r2SCAN+U gives BiCu₂O₄ in Fddd a ρλ figure of merit along the worst transport axis of 85.3 ×10⁻¹⁶ Ω m².
r2SCAN+U gives Ga₂V₂O₇ in C2/c an EFG V_zz (Ga) of -4.95 ×10²¹ V/m², an EFG asymmetry (Ga) of 0.49, a modulus of the gallium nuclear quadrupole coupling e²Qq/h of 20.5 MHz, a highest Ga NQR frequency of 10.6 MHz, an EFG V_zz (V) of 5.88 ×10²¹ V/m² and an EFG asymmetry (V) of 0.60.
r2SCAN gives Ti3VIn2C2 in P3m1 a formation enthalpy of -0.70 eV atom⁻¹.
r2SCAN predicts that PdPt₂Cu₉ in P4/mmm has a reflectivity (450 nm) of 56 %, a reflectivity (550 nm) of 62 %, a reflectivity (633 nm) of 66 % and a reflectivity (650 nm) of 67 %.
r2SCAN gives YIn₃S₆ in P2₁/m a valence-band separation E_v1 − E_v2 of 0.23 eV.
r2SCAN predicts that Li5Sn2 in R-3m has a wavelength of the dip in reflectivity of 690 nm and a minimum reflectance of the dip of 30 %.
r2SCAN with spin–orbit coupling gives CsRb2ZnH5 in I4/mcm a r2SCAN gap with SOC of 3.27 eV.
r2SCAN gives YMg2SnN in P4/mmm an Y 4d PDOS at E_F (states/eV/Y atom) of 0.045, a Sn 5s PDOS at E_F (states/eV/Sn atom) of 0.003, a Sn 5p PDOS at E_F (states/eV/Sn atom) of 0.12 and a N 2p PDOS at E_F (states/eV/N atom) of 0.007.
r2SCAN gives Ba₂Pt₄Ga₃Bi in P4̄m2 a bare plasma frequency ω_pl of 3.93 eV, a Fermi velocity v_F (rms) of 5.73 ×10⁵ m/s, a ρλ of 19.5 ×10⁻¹⁶ Ω m², a ħω_p,min of 2.01 eV, a largest intraband plasma frequency of 4.59 eV and a resistivity–mean free path product along the best axis of 14.4 ×10⁻¹⁶ Ω m².
HSE06 gives CuSe₆Cl₂ in P1̄ a calculated E_g of 1.36 eV.
r2SCAN gives ScNiIn in Pmma a Sc 3d electron count per atom (filled states) of 1.9, an E_F-referenced center of mass of the occupied Sc 3d partial DOS of -1.86 eV, a Ni 3d electron count per atom (filled states) of 8.9, an E_F-referenced center of mass of the occupied Ni 3d partial DOS of -1.83 eV, an In 5s electron count per atom (filled states) of 1.2 and an E_F-referenced center of mass of the occupied In 5s partial DOS of -5.94 eV.
r2SCAN predicts that Na3ScNp2S6 in C2/m has an electron effective mass m_n* (density of states) of 0.68 m_0, an effective density of states in the conduction band at 300 K of 1.4e+19 per cm³, an energy offset of the next same-spin conduction band of 0.40 eV, a separation between the spin-up and spin-down conduction band minima of 0.34 eV, a hole eff. mass of 1.2 m_0 and a DOS effective mass m*_DOS (holes) of 1.7 m_0.
r2SCAN gives AgRhSe₄ in P2/m an absorption cross section per particle volume (C_abs/V) for a small sphere immersed in water, 400 to 700 nm of 15 μm²/μm³ and an absorption cross section per particle volume (C_abs/V) for a small sphere immersed in water, 700 to 1350 nm of 3.1 μm²/μm³.
r2SCAN gives ScPd14Ga in P4/mmm a lightness in the CIE L*a*b* color space of 82, a CIELAB a* (+ red, − green) of 2, a CIE 1976 b* coordinate of 2 and a CIELAB chroma C* of 3.
r2SCAN gives ZrTa₄S₈ in P6₃/mmc a shortest Ta–S bond length of 2.45 angstrom and a shortest Zr–S bond length of 2.56 angstrom.
r2SCAN predicts that NbVIr₂Ge₂ in Pm has a formation enthalpy of -0.63 eV atom⁻¹.